DFT results

compound	symmetry	system	method	result	experimental value
TaWGe$_4$	#123	-	PET-MAD-S 1.6 (machine-learned potential)	elastic constant C44 157.6 GPa; Poisson's ratio (Hill average) 0.163; longitudinal speed of sound in a polycrystal 5.340 km/s; transverse speed of sound in a polycrystal 3.390 km/s; elastic Debye temperature 445.2 K	-
Co$_2$ZrSi$_2$	#139	external pressure of 15 GPa	PET-OMAD-S (machine-learned potential)	elastic constant C44 141.0 GPa; Poisson's ratio (Hill average) 0.279; longitudinal speed of sound in a polycrystal 7.654 km/s; transverse speed of sound in a polycrystal 4.238 km/s; elastic Debye temperature 609.7 K	-
B2 NiAl	#221	external pressure of 2.5 GPa	GGA-PBEsol	elastic constant C44 135.0 GPa; Poisson's ratio (Hill average) 0.307; longitudinal speed of sound in a polycrystal 6.905 km/s; transverse speed of sound in a polycrystal 3.640 km/s; elastic Debye temperature 535.9 K	NiAl (Pm-3m) at ambient pressure: C44 = 116.8 GPa (single crystal), Poisson's ratio = 0.313 (298 K)
CsCl-type CaTl	-	-	LDA	elastic constant C44 36.47 GPa; Poisson's ratio (Hill average) 0.282; longitudinal speed of sound in a polycrystal 3.067 km/s; transverse speed of sound in a polycrystal 1.689 km/s; elastic Debye temperature 188.2 K	-
HfNbCN	#109	-	PET-OMat-S (machine-learned potential)	elastic constant C44 122.7 GPa; Poisson's ratio (Hill average) 0.250; longitudinal speed of sound in a polycrystal 6.620 km/s; transverse speed of sound in a polycrystal 3.824 km/s; elastic Debye temperature 557.1 K	-
rock-salt CaSe	-	-	LDA	elastic constant C44 28.40 GPa; Poisson's ratio (Hill average) 0.231; longitudinal speed of sound in a polycrystal 5.150 km/s; transverse speed of sound in a polycrystal 3.047 km/s; elastic Debye temperature 346.4 K	-
rutile MgF$_2$	-	-	GGA-PBEsol	elastic constant C44 53.01 GPa; Poisson's ratio (Hill average) 0.282; longitudinal speed of sound in a polycrystal 7.337 km/s; transverse speed of sound in a polycrystal 4.043 km/s; elastic Debye temperature 605.1 K	C44 = 55.2 GPa (single crystal, 298 K, ultrasonic pulse), Poisson's ratio = 0.269, longitudinal speed of sound = 7.4 km/s (rutile, polycrystal), transverse speed of sound = 4.14 km/s (rutile, polycrystal), Debye temperature = 535 K (tetragonal, single crystal)
cubic LuH$_2$	-	-	GGA-PBEsol	elastic constant C44 80.50 GPa; Poisson's ratio (Hill average) 0.254; longitudinal speed of sound in a polycrystal 4.280 km/s; transverse speed of sound in a polycrystal 2.460 km/s; elastic Debye temperature 375.2 K	Debye temperature = 361 K
AuCu3-type LuPd$_3$	-	-	GGA-PBEsol	elastic constant C44 89.42 GPa; Poisson's ratio (Hill average) 0.313; longitudinal speed of sound in a polycrystal 4.426 km/s; transverse speed of sound in a polycrystal 2.310 km/s; elastic Debye temperature 303.9 K	-
O3-NaRhO$_2$	-	-	GGA-PBEsol	elastic constant C44 57.39 GPa; Poisson's ratio (Hill average) 0.270; longitudinal speed of sound in a polycrystal 6.038 km/s; transverse speed of sound in a polycrystal 3.388 km/s; elastic Debye temperature 509.1 K	-
In$_4$As$_3$Sb	#156	-	PET-OMAD-S (machine-learned potential)	elastic constant C44 19.20 GPa; Poisson's ratio (Hill average) 0.308; Vickers hardness (empirical estimate) 3.277 GPa; longitudinal speed of sound in a polycrystal 3.735 km/s; transverse speed of sound in a polycrystal 1.966 km/s; elastic Debye temperature 211.1 K	-
HfCu$_2$Al	#225	same cell size and shape as TiCu$_2$Al	LDA	elastic constant C44 109.9 GPa; Poisson's ratio (Hill average) 0.352; longitudinal speed of sound in a polycrystal 5.606 km/s; transverse speed of sound in a polycrystal 2.678 km/s; elastic Debye temperature 383.8 K	-
HfZrCN	#156	-	SevenNet-l3i5 (machine-learned potential)	elastic constant C44 99.09 GPa; Poisson's ratio (Hill average) 0.283; longitudinal speed of sound in a polycrystal 6.388 km/s; transverse speed of sound in a polycrystal 3.514 km/s; elastic Debye temperature 501.1 K	-
MoTaW$_2$	#123	-	PET-OMAD-S (machine-learned potential)	elastic constant C44 89.18 GPa; Poisson's ratio (Hill average) 0.338; longitudinal speed of sound in a polycrystal 4.786 km/s; transverse speed of sound in a polycrystal 2.366 km/s; elastic Debye temperature 313.7 K	-
ScInN$_2$	#166	-	MACE-MPA-0 (machine-learned potential)	elastic constant C44 77.36 GPa; Poisson's ratio (Hill average) 0.252; longitudinal speed of sound in a polycrystal 6.652 km/s; transverse speed of sound in a polycrystal 3.829 km/s; elastic Debye temperature 550.3 K	-
γ-CuI	-	-	GGA-PBEsol	elastic constant C44 24.02 GPa; Poisson's ratio (Hill average) 0.354; longitudinal speed of sound in a polycrystal 3.481 km/s; transverse speed of sound in a polycrystal 1.655 km/s; elastic Debye temperature 187.1 K	C44 = 18.2 GPa (sphalerite), longitudinal speed of sound = 2.797 km/s (zincblende, single crystal, 300 K, Hill average of single-crystal constants, ultrasonic pulse), Debye temperature = 181 K (zincblende)